Simulation summary

Task: estimate the evGW@r²SCAN result for rhombohedral KIrSe2 (space group R-3m, rhombohedral).
Answer: calculated band-gap energy 1.90 eV

Task: estimate the DFT-r2SCAN result for CuNiAl12 (space group R-3).
Answer: a 7.309 Å, lattice constant c 13.58 Å, theoretical density 3.537 g cm⁻³ and mean NN distance 2.698 Å

Task: estimate the WC result for rhombohedral SnBeS2 (space group R-3m, rhombohedral) (under 1.5 GPa).
Answer: density of states N(E) averaged over approximately EF ± 0.2 eV 0.166 states/eV per atom and Fermi-surface average of vF 5.233 10⁵ m/s

Q: What does DFT-PBEsol give for cubic PuRu (space group Pm-3m, cubic) (+2.4% [110] uniaxial strain) (remark: doubtful)?
A: The magnetic moment is 2.14 μ_B/atom.

Q: What does r²SCAN+D3(BJ) give for C6H8N2Te2 (space group P21/c) (at 4.5 GPa)?
A: The volume is 10.1 Å³/atom.

Task: estimate the DFT-HSE06 result for monoclinic BeAs2 (space group C2/c, monoclinic) (under 16 GPa) (remark: doubtful).
Answer: conduction-band effective mass 0.34 m_0

Q: What does PET-OMat-S (machine-learned potential) give for monoclinic InAl2AsSb2 (space group Cm, monoclinic)?
A: The formation enthalpy is -0.20 eV/atom.

Q: What does N12 give for orthorhombic VMnIrAu (space group Pmmm, orthorhombic) (remark: doubtful: it includes the strain energy of another functional's geometry)?
A: The formation enthalpy is -0.11 eV/atom.

Task: estimate the DFT-PBEsol result for tetragonal Ru4IrRhSi2 (space group P-4m2, tetragonal).
Answer: volume 13.4 Å³/atom

Task: estimate the SevenNet-0 (machine-learned potential) result for PtGe4 (space group P3121) (remark: without LO-TO splitting).
Answer: maximum zone-center phonon frequency (no LO-TO splitting) 194 cm⁻¹

Task: estimate the DFT-PBEsol result for tetragonal CoAg6Al (space group P4/mmm, tetragonal).
Answer: a 3.985 Å, lattice constant c 7.887 Å, theoretical density 9.721 g cm⁻³, mean NN distance 2.788 Å, shortest Al–neighbor distance in the first coordination shell 2.818 Å and longest Al–X distance (X = first-shell neighbor) 2.828 Å

Q: What does rev-vdW-DF2 give for tetragonal RuNi3Al4 (space group P4/mmm, tetragonal)?
A: The volume is 12.3 Å³/atom.

Q: What does DFT-PBEsol give for Pt2P (space group P4/mmm)?
A: The formation enthalpy is -0.23 eV/atom.

Q: What does DFT-PBEsol give for rhombohedral SrPdF6 (space group R-3, rhombohedral) (remark: doubtful)?
A: The conduction-band effective mass is 3.20 m_0.

Q: What does rVV10 give for tetragonal CS2 (space group P42/mnm, tetragonal) (under 6 GPa)?
A: The volume is 19.0 Å³/atom.

Task: estimate the DFT-PBEsol result for monoclinic Mg2Y2MnS6 (space group C2/m, monoclinic).
Answer: largest local spin magnetic moment μ_spin 4.264 μB